Calculated properties

[r2SCAN+rVV10] densified glassy SiO₂, one Xe atom, energetically preferred site in one glass model, centered 2.68 Å from the nearest atom of the unperturbed network, closest approach Xe–O at 3.12 Å, guest at rest (remark: the glass is a bond-switching model): largest harmonic wavenumber of the guest species with the host immobilized = 100 1/cm, 2nd highest harmonic eigenfrequency of the guest with the glass immobilised = 60 1/cm, 3rd highest harmonic frequency from the guest-only partial Hessian = 40 1/cm
[r2SCAN+rVV10] Si₂₇C₁₈O₄₅H₅₄ model of porous organosilicate glass (SiCOH) with two methyls for every three silicon atoms, one N2 molecule, at the transition state in the bottleneck of one simulation cell, centered 2.87 Å from the nearest atom of the unperturbed glass, shortest contact N···H 2.90 Å (remark: the glass is a bond-switching model; a lower path may be missing; the top is approximate, as no saddle converged): largest harmonic wavenumber of the guest species with the host immobilized = 2500 1/cm, 2nd highest harmonic eigenfrequency of the guest with the glass immobilised = 50 1/cm, 3rd highest harmonic frequency from the guest-only partial Hessian = 40 1/cm, 4th highest harmonic frequency of the guest (host atoms fixed) = 40 1/cm, 5th highest harmonic frequency of the guest (host atoms fixed) = 30 1/cm